{"compound": "cubic Rb2AuCl", "space_group": "Fm-3m", "method": "PET-OMat-S (machine-learned potential)", "remark": "without LO-TO splitting", "maximum zone-center phonon frequency (no LO-TO splitting) [cm⁻¹]": 71}